TiRuNiZn (Pmmm, orthorhombic) by PET-OMat-S (machine-learned potential) → energy of formation -0.43 eV/atom
Mg2Cd3S2Se3 (R3m), on the lattice of Mg2Zn3S2Se3 by DFT-PBEsol (remark: without LO-TO splitting) → top optical phonon 423 cm-1